Simulation summary

the reaction IrF6* + Si* → IrF5* + SiF* on Ir(211) / harmonic transition-state theory on RPBE//rev-vdW-DF2 / log10 of the forward rate constant in s⁻¹ (200 °C, per site at unit coverages): 7.7 / log10 of the forward rate constant in s⁻¹ (300 °C, per site at unit coverages): 8.6 / log10 of the forward rate constant in s⁻¹ (400 °C, per site at unit coverages): 9.3 / log10 of the backward rate constant in s⁻¹ (300 °C, per site at unit coverages): -12.0
CHC + O → C2 + OH reaction with all species adsorbed on Ru(10-15) / harmonic transition-state theory on rev-vdW-DF2 (remark: this method missed its lab check on barriers; a lower path, on which other bonds change too, may exist) / log10 of the forward rate constant in s⁻¹ (200 °C, per site at unit coverages): -8.5 / log10 of the forward rate constant in s⁻¹ (300 °C, per site at unit coverages): -4.8 / log10 of the forward rate constant in s⁻¹ (400 °C, per site at unit coverages): -2.1 / log10 of the backward rate constant in s⁻¹ (300 °C, per site at unit coverages): -1.9
the reaction Rh(acac)3* + H* → Rh(acac)2* + Hacac* on Rh(111) precovered with 5.1 H per nm², 1.57 nm² cell, Hacac: acetylacetone (enol), acac: acetylacetonate / harmonic transition-state theory on optB88-vdW//rev-vdW-DF2 (remark: the same calculation in rev-vdW-DF2 missed its lab check on clean surfaces' barriers; the barrier may be too low, as DFT didn't follow the whole path; DFT didn't follow the whole path; may be too fast, as any rise to the separated fragments isn't counted) / log10 of the forward rate constant in s⁻¹ (200 °C, per site at unit coverages): -2.4 / log10 of the forward rate constant in s⁻¹ (300 °C, per site at unit coverages): 0.4 / log10 of the forward rate constant in s⁻¹ (400 °C, per site at unit coverages): 2.4
Langmuir–Hinshelwood step acac(a) + HCOOH(a) → Hacac(a) + HCOO(a) over Mo(321), Hacac: acetylacetone (enol), acac: acetylacetonate / harmonic transition-state theory on optB88-vdW//rev-vdW-DF2 (remark: the same calculation in rev-vdW-DF2 missed its lab check on barriers; the barrier may be too low, as DFT didn't follow the whole path) / log10 of the forward rate constant in s⁻¹ (200 °C, per site at unit coverages): 2.6 / log10 of the forward rate constant in s⁻¹ (300 °C, per site at unit coverages): 4.1 / log10 of the forward rate constant in s⁻¹ (400 °C, per site at unit coverages): 5.2 / log10 of the backward rate constant in s⁻¹ (300 °C, per site at unit coverages): 1.5